{"compound": "a-In-Zn-O (cation ratio In:Zn = 5:1)", "system": "O atom (bonded to 4 In at 2.12 to 2.27 Å), pristine structure from quench run 2", "method": "HSE06 on r2SCAN geometries", "remark": "such values missed their lab check; a learned potential made the glass", "¹⁷O quadrupole coupling constant (C_Q) [MHz]": -2.32}
{"compound": "InGaZnO4 in the amorphous state", "system": "O atom (bonded to 2 Ga and 1 Zn; 2.63 Å from the defect) at an O vacancy holding one H (charge +1; as H on metal; the missing O was bonded to 1 In, 2 Ga and 1 Zn; nearest metals Ga at 1.8 Å, Zn at 2.1 Å, In at 2.3 Å, Ga at 2.3 Å and Ga at 3.4 Å)", "method": "r²SCAN", "remark": "such values missed their lab check; a learned potential made the glass", "¹⁷O quadrupole coupling constant (C_Q) [MHz]": 5.86, "asymmetry parameter of the nuclear quadrupole interaction": 0.76}
{"compound": "amorphous In-Ga-Zn oxide (In:Ga:Zn = 1:1:4)", "system": "O atom (bonded to 4 Zn; 3.50 Å from the defect) at an O vacancy holding two H (charge +2; as one H on metal and a hydroxyl; the missing O was bonded to 1 In and 3 Zn; nearest metals Zn at 1.9 Å, Zn at 2.0 Å, Zn at 2.4 Å, In at 2.6 Å and Ga at 3.1 Å)", "method": "r²SCAN", "remark": "such values missed their lab check; a learned potential made the glass", "¹⁷O quadrupole coupling constant (C_Q) [MHz]": -3.61, "asymmetry parameter of the nuclear quadrupole interaction": 0.63}
{"compound": "amorphous indium gallium zinc oxide with an atomic ratio of In:Ga:Zn = 4:2:3", "system": "O atom (bonded to 2 In and 2 Zn; 3.21 Å from the defect) at an O vacancy (charge 0; the missing O was bonded to 2 In, 1 Ga and 1 Zn; nearest metals In at 1.7 Å, Zn at 1.9 Å, In at 2.5 Å, Ga at 2.6 Å and Zn at 3.5 Å)", "method": "r²SCAN", "remark": "such values missed their lab check; a learned potential made the glass; it may ionize in a larger cell", "¹⁷O quadrupole coupling constant (C_Q) [MHz]": -3.14, "asymmetry parameter of the nuclear quadrupole interaction": 0.81}
{"compound": "a-Ga-Zn-O (cation ratio Ga:Zn = 1:2)", "system": "O atom (bonded to 1 Ga and 3 Zn; 3.21 Å from the defect) at interstitial H (charge +1; as a hydroxyl; nearest metals Zn at 2.3 Å, Ga at 2.4 Å, Ga at 2.8 Å, Zn at 3.0 Å and Zn at 3.1 Å)", "method": "HSE06 on r2SCAN geometries", "remark": "such values missed their lab check; a learned potential made the glass; includes a lasting rearrangement of the glass; the sign means little, as η is near 1", "¹⁷O quadrupole coupling constant (C_Q) [MHz]": -3.27}
{"compound": "In2O3 in the amorphous state", "system": "O atom (bonded to 4 In at 2.08 to 2.41 Å), pristine structure from quench run 1", "method": "r²SCAN", "remark": "such values missed their lab check; a learned potential made the glass", "¹⁷O quadrupole coupling constant (C_Q) [MHz]": 1.66, "asymmetry parameter of the nuclear quadrupole interaction": 0.41}
{"compound": "a-In-Zn-O (cation ratio In:Zn = 2:1)", "system": "O atom (bonded to 4 In; 2.88 Å from the defect) at an O vacancy (charge 0; the missing O was bonded to 3 In; nearest metals In at 1.7 Å, In at 1.8 Å, In at 2.8 Å, In at 3.3 Å and In at 3.7 Å)", "method": "LAK on r2SCAN geometries", "remark": "such values missed their lab check; a learned potential made the glass", "¹⁷O quadrupole coupling constant (C_Q) [MHz]": -1.04}
{"compound": "amorphous In-Ga-Zn oxide (In:Ga:Zn = 2:2:1)", "system": "O atom (bonded to 1 In, 1 Ga and 1 Zn at 1.86 to 2.09 Å), defect-free, quenched sample 6", "method": "HSE06 on r2SCAN geometries", "remark": "such values missed their lab check; a learned potential made the glass", "¹⁷O quadrupole coupling constant (C_Q) [MHz]": 3.10}